Simulation summary

Compound & Case & Theory & Remark & E(separated products) − E(separated reactants) [eV] & Energy of reaction with all products still adsorbed, relative to the isolated reactants [eV] & Desorption energy of the gas-phase product [eV] \\
\hline
low-cristobalite SiO$_{2}$(101) carrying 4.9 single (Q³) SiOH groups per 100 Å² & reaction O-AlMeCl* + NH2 → O-AlCl(CH2)* + NH3 (hydrogen abstraction by a radical; following O-H* + AlMe2Cl → O-AlMeCl* + CH4; the grafted Al is bonded to one O and one OH of the surface), 1.63 nm² supercell & r2SCAN+rVV10 & not checked against measurements & -0.34 & -0.45 & 0.11 \\